At the r2SCAN+rVV10 level, a free-standing (101) slab of tetragonal (P42/nmc) ZrO$_2$ with 3 cation layers (Miller indices referred to a 3.6 × 3.6 × 5.2 Å cell, clean surface) (remark: the same calculation in HSE06 missed its lab check; the k-mesh can miss a band edge) shows an ionisation energy (from the bulk band edge, mean of both faces) of 7.60 eV. According to one-shot HSE06 on r2SCAN+rVV10 orbitals and geometries, a substrate-free HfO$_2$ film with a thickness of 3 cation layers, cut parallel to the (110) plane of the polar Pca21 crystal (polar axis [001], no adsorbates) (remark: not checked against measurements; it may have no barrier to the lower form; only metastable; the k-mesh can miss a band edge) has an ionisation energy (mean of both faces) of 5.89 eV, an electron affinity (mean of both faces) of 1.71 eV and a calculated band gap (counting any surface states) of 4.19 eV. According to one-shot HSE06 on r2SCAN+rVV10 orbitals and geometries, a slab model of the monoclinic Hf$_{0.5}$Zr$_{0.5}$O$_2$ ($\bar{1}$11) surface (P21/c, free-standing, 5 cation layers) (layered Hf/Zr ordering, 1 adsorbed H$_2$O per face, 44 Å² surface cell) (remark: this method missed its lab check; sensitive to the arrangement of H; the k-mesh can miss a band edge) has an ionisation energy (from the bulk band edge, face with the higher vacuum level) of 7.75 eV and an ionisation energy (from the bulk band edge, face with the lower vacuum level) of 7.18 eV.